Simulation summary

| Compound | System | Theory | Remark | Result |
|---|---|---|---|---|
| amorphous Si3N4 with surface densities of 4.3 NH2 and 4.3 NH per nm² | reaction Mo(CO)6 → Mo(CO)5* + CO at a full inhibitor layer of butanal (bound by butanal → C4H8O*; 0.9 per nm²), in-plane cell area 1.16 nm² | r2SCAN+rVV10 | one patch of a glass that a learned potential made; the slab has a lower form | transition-state Bader charge of the reacting N atom -1.56 e; transition-state Bader charge of the reacting Mo atom 1.44 e; transition-state Bader charge of the reacting C atom 1.09 e |
| uncovered Ru(0001) surface | reaction NMe2* + H* → HNMe2 (ligand's removal by adsorbed hydrogen; following HNMe2 → NMe2* + H*), in-plane supercell area 1.01 nm² | r2SCAN+rVV10 | - | transition-state Bader charge of the reacting N atom -1.04 e; transition-state Bader charge of the reacting H atom -0.01 e |